DFT results

wurtzite gallium nitride (space group P6<sub>3</sub>mc, no. 186), Fe–As complex (Fe<sub>Ga</sub>–As<sub>N</sub>), charge 0, spin 5/2, about C3v symmetry, nucleus: Ga with 3 N at 1.93 to 1.94 Å and 1 As at 2.27 Å, 3.8 Å from the atom with the most spin, mean of 3 alike / r2SCAN on HSE06 geometries (remark: the isotropic part lacks core polarization; in a test radical the isotropic part was over 25% off the all-electron value) / ⁶⁹Ga isotropic hyperfine coupling 7.40 MHz / ⁶⁹Ga anisotropic hyperfine parameter b (A∥ = a + 2b) 1.62 MHz